DFT results

We ran HSE06 on orthorhombic KGaSb (space group Pmmn, No. 59) and found that its calculated electronic band gap E_g with SOC included is 0.00 eV.

When monoclinic P2H4I3 (space group C2/c, No. 15) is calculated with r²SCAN+rVV10, the D(E_F) with spin-orbit interaction is 0.04 per eV per atom.

When monoclinic RbBa2LaTe4 (space group P2/m, No. 10) is calculated with r²SCAN+rVV10, the CBM effective mass is 0.48 m_e.

We ran r²SCAN on tetragonal LaRh2Ge2 (space group I4/mmm, No. 139) and found that its spectral position of the reflectivity minimum is 550 nm and its reflectance R(λ_dip) is 41 %.